Formula  Space group  System  Theory  Volume per atom [A^3/atom]
monoclinic ordered Sc0.8In0.2N  C2/m, No. 12  +1% biaxial strain in the (001) plane  r²SCAN  12